LC-ωPBE-D3(BJ)/SMD//B3LYP-D4 predicts that the aqueous cleavage of the Si-N bond of SiH2(NH2)-NHSiH3 (a cluster model of hydrogen-rich nitride or polysilazane) by acid hydrolysis with H3O⁺ (3 further explicit waters, etchant at 1 mol/L, associative path) (remark: this method missed its lab check; no saddle was found, so a constrained structure stands in for it) has a ΔG‡(TS1) vs. separated reactants (Si–O formation, 25 °C) of -0.3 kJ/mol and a G(TS4) − G(separated reactants) for Si-N cleavage at 25 °C of -23.6 kJ/mol. scalar-relativistic r²SCAN gives the H + Li system (two neutral atoms in free space) (zero of energy at infinitely separated atoms, lowest electronic state obtained) (remark: not checked against measurements) a two-body interaction energy at 0.25 Å separation of 65.06 eV, a two-body interaction energy at 0.3 Å separation of 47.70 eV, a two-body interaction energy at 0.35 Å separation of 36.58 eV, a two-body interaction energy at 0.4 Å separation of 28.90 eV, a two-body interaction energy at 0.45 Å separation of 23.19 eV and a two-body interaction energy at 0.5 Å separation of 18.61 eV.